PBE gives Hf₃N₄ (space group I-43d) (remark: doubtful: it includes the strain energy of another functional's geometry) a formation energy per atom of -1.46 eV per atom.